1. Ac2ZnO4 in No. 139, ε_biax = -0.5% in the (001) plane: AK13 calculated band gap 2.09 eV